According to DFT-HSE06, interstitial O near the interface of Al2O3 on cation-terminated In0.5Ga0.5As(001) (0.7 Å into the In0.5Ga0.5As from interface 2, the lower cation-terminated (001) face of In0.5Ga0.5As against Al2O3, bonded to 1 Al + 1 Ga + 1 In at charge 0, bonded to 1 Al + 1 Ga at charge -2) (remark: one site in one model; the defect moves or rebonds away from this site; not converged with the cell's size; this method missed its lab check) has an effective correlation energy U_eff at charge state -1 of -1.01 eV. At the harmonic transition-state theory on r²SCAN+rVV10//rev-vdW-DF2 level, the reaction Cu(dmap)2* → Cu(CH3N(CH3)CH2C(CH3)O)(dmap)* + H* on Al-terminated θ-CuAl2(001) (dmap: 1-dimethylamino-2-propoxide) (remark: the same calculation in rev-vdW-DF2 missed its lab check on barriers; a bond is so stretched that an adsorbate may be little more than its pieces; the barrier may be too low, as DFT didn't follow the whole path; the barrier may be far too high, as the path may not begin at the reactant's lowest pose) shows a log10(k_1/s⁻¹), forward step, T = 200 °C of -3.2, a log10(k_1/s⁻¹), forward step, T = 300 °C of -0.1 and a log10(k_1/s⁻¹), forward step, T = 400 °C of 2.0. At the ωB97X-D3(BJ) level, the protolysis transition state (PtF6 + (CH3)2NNH2 → Pt(CH3N(CH3)NH)F5 + HF, gas phase) (elementary reaction 2 of 2 in the spin-singlet route) shows a H-F internuclear distance for the bond formed in going from reactants to products of 1.01 angstrom and a Mayer bond order (MBO) of the H–F bond created during the reaction of 0.73. According to r²SCAN with a full core hole, an O atom (neighbours Ga at 1.89 Å (which has 4 O), Zn at 1.96 Å (4 O), In at 2.24 Å (5 O), Zn at 2.27 Å (5 O)) in amorphous In-Ga-Zn oxide (In:Ga:Zn = 5:1:6) (defect-free, quenched sample 6, 1 eV broadening, energy scale calibrated to ZnO's measured peak) (remark: not checked against measurements; a learned potential made the glass) has an O K-edge peak absorption cross section (single peak) of 1.19 Mb. According to r²SCAN+rVV10, a surface Ti atom (bonded to H and 5 N; 0.1 Å above the adsorbate-free surface's top heavy atom) beside the adsorbed product of the step BH3 → BH2* + H* on TiN(100) (clean surface) (at a coverage of 0.86/nm²) (remark: the product may have lower forms) has a titanium–hydrogen bond length of 1.76 angstrom, a distance from Ti to its nearest bonded N neighbour of 2.11 angstrom and a d_max(Ti–N) of 2.23 angstrom. At the ωB97M-V/C-PCM//B3LYP-D4 level, the aqueous cleavage of the Si-Si bond of Si(OH)F-Si on an edge of a ten-atom cage cut from silicon and capped with H, as on a (100) face (a cluster model of silicon) by F⁻ with NH4⁺ (3 further explicit waters, etchant at 1 mol/L, its parts already together, associative path) (remark: this method missed its lab check; in ωB97M-V/SMD it lies below a neighboring minimum, so is no barrier from that side) shows a free energy of the Si–F bond-forming transition state TS1 relative to the isolated reactants at 25 °C of 25.9 kJ/mol. At the r²SCAN ΔSCF on HSE06 geometries level, an added N atom (bonded to 1 Ga at 1.94 Å, 2 Zn at 2.04 to 2.08 Å and 2 In at 2.13 to 2.42 Å; 6.3 Å into the amorphous InGaZn4O7 from the interface) at N on O's site with added H (charge 0; 6.8 Å into the amorphous InGaZn4O7 from the interface) in a stack of a-Al2O3/a-InGaZn4O7 stack (remark: atoms' shifts narrowly missed their lab check; one small model of the interface; includes a wider rearrangement of the stack) shows a N 1s BE vs. amorphous InGaZn4O7 VBM (calibrated to one measured line) of 395.26 eV. At the DFT-HSE06 level, a pair made of a substitutional selenium atom and a substitutional zinc atom in c-Si (charge +1, spin 1/2, about Cs symmetry, nucleus: Si with 4 Si at 2.35 to 2.36 Å, 3.8 Å from the atom with the most spin, mean of 2 alike, the lower in isotropic coupling's size of 2 such) (remark: probably depends on the cell's size; the isotropic part lacks core polarization) shows a ²⁹Si A-tensor principal component of least magnitude of -1.08 MHz, a ²⁹Si principal hyperfine coupling constant (intermediate in magnitude) of -1.14 MHz and a largest-magnitude principal component of A(²⁹Si) of -8.48 MHz. According to r²SCAN+rVV10, a loss peak (mostly the symmetric stretch of H bonded to Ru and Si) in the infrared difference spectrum (after less before, reacting groups only, field normal to the surface, 20 cm-1 line width) of the step Cl* + SiH3* → SiH3Cl (earlier: SiH3Cl dissociates at its bond to Cl) on bare Ru(0001) surface (in-plane cell area of 1.0 nm²) (remark: such values missed their lab check in r2SCAN+rVV10; the product may have lower forms) has a harmonic vibrational frequency of 1772 cm^-1. At the level of a mean-field microkinetic model on optB88-vdW//rev-vdW-DF2 (worse than guessing on published processes), thermal ALD of ZrAl3 on Al-terminated D023-ZrAl3(110) from ZrBr4, then Al(N(CH3)2)3, then H2 (doses: 10 Pa for 2 s then 100 Pa for 10 s then 100 Pa for 10 s, with 5 s purges) (remark: this model missed its lab check; saturation is unsure, as dense layers rebuild the surface; self-limited growth, off the film's composition, with solid ZrC favoured; not yet steady) shows a net GPC (Al, 200 °C) of 0.40 atoms/nm² and a net GPC (Zr, 200 °C) of 0.23 atoms/nm². According to r²SCAN on HSE06 geometries, Hf on Al's site next to a vacancy of N in wurtzite AlN (space group P63mc) (charge 0, spin 1, about Cs symmetry, nucleus: N with 4 Al at 1.90 to 1.93 Å and 1 Hf at 2.90 Å, 2.9 Å from the atom with the most spin) (remark: in a test radical the isotropic part was over 25% off the all-electron value) has an isotropic hyperfine parameter A_iso of ¹⁴N of 12.1 MHz and a nitrogen-14 anisotropic hyperfine parameter (A∥ − a)/2 of 1.17 MHz. According to DFT-r2SCAN, the Ga vacancy-2H complex in the near-interface region of Al2SiO5 on GaN(0001) (3.5 Å from the Al2SiO5/Ga-face GaN(0001) interface (interface 1), on the GaN side) (remark: one site in one model; one charge is only metastable; includes a wider rearrangement of the stack; an unsure charge correction; the same calculation in HSE06 missed its lab check) has a trap energy E_T − E_V for the +5/+4 transition, with respect to the GaN valence band of -0.34 eV. According to DFT-HSE06, platinum at the titanium position in rutile O2Ti (space group P42/mnm, #136) (charge +1, spin 1/2, about C1 symmetry, nucleus: O with 2 Ti at 1.94 to 2.02 Å and 1 Pt at 1.97 Å, 2.76 Å from the atom with the most spin) has a Fermi contact hyperfine coupling a_iso of ¹⁷O of 0.06 MHz, an axial component of the ¹⁷O hyperfine tensor, (A∥ − A_iso)/2 of -3.49 MHz, a nuclear quadrupole coupling constant of ¹⁷O of -6.99 MHz, an electric field gradient asymmetry parameter of 0.36, a net unpaired spin inside the atomic Voronoi polyhedron of 0.018 electrons and a spin-up minus spin-down p occupation in the atom's PAW sphere of 0.014 electrons. At the DFT-HSE06 level, silicon diffusing interstitially in rhombohedral perovskite AlLaO3 (path: the lowest for long-range travel, charge +4) (remark: rough, as the host's stress is far from linear; depends on the cell's size; a rival form or path lies close; not checked against measurements) shows a ΔP_min, lowest principal value of the transition-state elastic dipole tensor less the orientational average of the ground-state one (P > 0 for expansion) of -9.2 eV, a second-largest eigenvalue of the migration dipole tensor P_sad − ⟨P_gs⟩, ground state averaged over its orientations, positive sign for dilation of 6.1 eV and a largest eigenvalue of ΔP_ij = P_ij(saddle) − ⟨P_ij(ground state)⟩ averaged over orientations (positive for lattice expansion) of 25.4 eV. According to DFT-HSE06, an O vacancy with added N near the interface of HfO2/SiO2 on Si0.75Ge0.25(001) strained to Si (in amorphous SiO2, 0.1 Å from interface 1, where SiO2 meets the top (001) surface of Si0.75Ge0.25) (remark: one site in one model; not checked against measurements) has an E_b(N) at constant q = 0 (vs. free N atom, E_b > 0 means bound) of 5.18 eV, an E_b(N) at constant q = -1 (vs. free N atom, E_b > 0 means bound) of 7.83 eV, a N binding energy E_b (free-atom reference, E_F at the Si0.75Ge0.25 VBM, positive = bound) of 5.18 eV, a N binding energy relative to the gas-phase atom (positive when bound, E_F midway between the VBM and CBM of Si0.75Ge0.25) of 5.46 eV and a binding energy with respect to free atomic nitrogen for a Fermi level at the Si0.75Ge0.25 conduction-band edge (positive means favourable) of 5.92 eV. At the rev-vdW-DF2 level, an antiparallel bilayer of CdI2-type ZnBr2 sliding from AbC AcB to AbC BaC stacking (sites lettered from the bottom, anions in capitals) (remark: not checked against measurements) shows a lattice parameter fixed to that of the isolated monolayer of 3.744 angstrom, a change in the vacuum-to-vacuum electric potential difference, top minus bottom of -12.7 mV, a reversible 2D polarisation P_⊥ (half the absolute change in perpendicular dipole moment per unit area) of 0.056 pC/m, a 2D elastic tensor component C11 of one layer of 39.6 N/m and a 2D elastic tensor component C12 of one layer of 15.3 N/m. According to rev-vdW-DF2, an ordered monolayer of the alcohol C4H10O (R-OH → RO* + H*, R = butyl, H* on a surface anion) on bare (110)-oriented RuO2 surface (coverage 5.1 molecules nm⁻², 2 per surface cell) (remark: not checked against measurements; r2SCAN+rVV10's magnetism here may be an artefact; protons moved, so the layer isn't quite the equation's product; without spin, though the layer may be magnetic) has a ΔE_rxn per molecule (vs uncoated surface + gas, negative if favourable) of -1.75 eV and a SAM formation energy per area vs the unfunctionalized surface and gas-phase precursor (favorable when negative) of -8.9 eV/nm². At the binary-encounter-Bethe (BEB) theory on Hartree-Fock orbitals with an ωB97M-V threshold level, gaseous InCl2(OSiH3) (name: dichloro(siloxo)indium) (remark: this method missed its lab check) shows a maximum total electron-impact ionization cross section of 14.7 Å². According to r²SCAN+rVV10, the band of the rock of CH2 bonded to C and Si (mixed with the rock of CH3 bonded to C; rock of CH2 bonded to two C; the higher in wavenumber of 2 such; one mode per cell) at the reacting site after the step O-H* + Si(nPr)Cl3 → O-Si(nPr)Cl2* + HCl on hydroxylated α-Al2O3(0001) slab bearing 15.3 bridging OH per square nanometer of surface (in-plane cell area of 1.4 nm²) (remark: such values missed their lab check in r2SCAN+rVV10; the product may have lower forms) has a harmonic vibrational frequency of 813 cm^-1. According to rev-vdW-DF2, the HCOOH* → CHOH* + O* step on an Ir(111) slab with 2.5 Me-amd per nm² already adsorbed (1.61 nm² cell, Me-amd: N,N'-dimethylacetamidinate) (remark: this method missed its lab check on clean surfaces' barriers; any barrier to entering the layer is left out) has a transition-state energy referenced to the vapor-phase reactant of 0.12 eV. According to HSE06 ΔSCF on r²SCAN+rVV10 geometries, a C atom (in C12H29N3Ta; bonded to 2 H, N and C; 2.4 Å above the adsorbate-free surface's top heavy atom; one of 3 alike) of the adsorbed product of the step O-H* + Ta(NtBu)(NEt2)3 → O-Ta(NtBu)(NEt2)2* + HNEt2 on hydroxylated hexagonal La2O3(0001), with 10.0 OH per nm² (coverage 0.83 per nm²) (remark: its lab check passed, but had no case like this; one of several forms of this termination; the surface is metastable, as it has a lower form; the product may have lower forms; a little less sure, as it converged slowly) has a C 1s binding energy (referenced to the vacuum level of the adsorbate-free surface, calibrated to one measured line) of 289.48 eV. According to rev-vdW-DF2, PF3-precovered (1.8 nm⁻²), Si-terminated CoSi2(111) with adsorbed SiH2I2 (in-plane cell area 1.12 nm²) has an I–Si bond length in the adsorbate of 2.46 angstrom and a Si–H bond length in the adsorbate of 1.49 angstrom. According to PBEsol on r²SCAN geometries, Y impurity in hexagonal NTa (space group P-62m, #189) (chemical potentials bounded by the elemental phases or spontaneous vacancy formation, competing compounds not considered) (remark: the same calculation in r2SCAN missed its lab check; may not be converged with the cell's size; this route is in doubt) has an equilibrium activation energy for diffusion by the Ta vacancy mechanism, relative to its most stable site (Ta-rich limit) of 6.93 eV and an equilibrium activation energy for diffusion by the Ta vacancy mechanism, relative to its most stable site (N-rich limit) of 4.24 eV. At the HSE06 ΔSCF on r²SCAN geometries level, a Zn atom (neighbours O at 1.95, 1.99 and 2.07 Å; H at 1.62 Å; nearest metal Zn at 2.74 Å; 1.62 Å from the defect) at an O vacancy with one H 3.2 Å away (charge -1; as H on metal; the missing O was bonded to 4 Zn; the metals nearest to the vacant site are Zn at 1.5 Å, Zn at 1.6 Å, Zn at 2.0 Å, Zn at 2.7 Å and Zn at 3.2 Å) in amorphous indium-zinc oxide (1:3 In:Zn) (remark: not checked against measurements; a learned potential made the glass; it may ionize in a larger cell; metals trap two of the electrons, and in HSE06 such forms are almost never as stable as charge +1; without the cell's charged background, about 0.2 eV higher per unit of positive charge) shows an E_B(Zn 2p) − ⟨E_B(Zn 2p, defect-free film)⟩ of 0.18 eV.